{"compound": "InNbO3", "space_group": "R-3", "system": "sheet, 1 layer", "method": "HSE12", "calculated band gap [eV]": 3.55}
{"compound": "double perovskite Ca2FeSbO6", "system": "neutral Sb-on-Fe antisite defect, calculated in a cell of 40 atoms", "method": "GAM", "remark": "not the ground state", "net spin moment of the cell [μB]": 13, "largest spin moment on one atom [μB]": 3.777}
{"compound": "ordered PtGe0.5Si0.5", "space_group": "Pmma", "method": "r2SCAN+rVV10", "calculated band gap [eV]": 0.00}
{"compound": "Pt2NiAl4(10-10) slab", "space_group": "R-3m", "system": "4.8-Å-thick slab", "method": "LDA", "density of states within about 0.2 eV of the Fermi level [states/eV per atom]": 0.435}